First-principles data

Crystal & Method & Remark & Energy required to break the bond at T = 0 K [eV] \\
\hline
the gas-phase dissociation Nb(O)Me2 → NbMe2 + O & B2GP-PLYP-D3(BJ)//ωB97X-D3(BJ) & not checked against measurements & 7.96 \\